Computed values

- BiO3Sr in R3, no. 146: DFT (PBEsol) shear modulus (Hill average) 36.69 GPa, Young's modulus (Hill average) 97.32 GPa, elastic constant C11 167.6 GPa, elastic constant C12 101.6 GPa, elastic constant C13 58.59 GPa, elastic constant C33 108.2 GPa